GGA-PBE run on SrZn2As2 [P-3m1] finished: calculated E_g = 0.2 eV
GGA-PBEsol run on Cd2Zn3S3Te2 [R3m], +1% biaxial strain in the (11-20) plane finished: calculated E_g = 0.0 eV
PET-OMat-S (machine-learned potential) run on CoPt2NiSi4 [Pm] finished: wavenumber of the lowest-lying optical phonon at the Brillouin zone centre (negative if imaginary) = 74.81 cm⁻¹
MACE-MPA-0 (machine-learned potential) run on Si7C4Ge3 [Imm2], -2.4% biaxial strain in the (001) plane finished: cell volume per atom = 14 Å³/atom